vdW-DF-C09 gives YScC₃N₆ (Cm) a formation energy of -0.99 eV/atom.
WC predicts that HgCuO (P2₁/m) (remark: doubtful: it includes the strain energy of another functional's geometry) has a formation energy of -0.25 eV/atom.
PBEsol predicts that RbVN₂ (Fd3̄m) (in the CsVN₂ lattice) has a shear modulus (Hill average) of 36.83 GPa, a Young's modulus (Hill average) of 98.57 GPa, an elastic constant C11 of 131.9 GPa, an elastic constant C12 of 86.28 GPa and an elastic constant C44 of 50.78 GPa.
PBEsol gives Sr₂MoO₅ (I4mm) (in the Ba₂MoO₅ lattice) (remark: doubtful) a hole mass (harmonic mean over directions) of 3.271 m_e.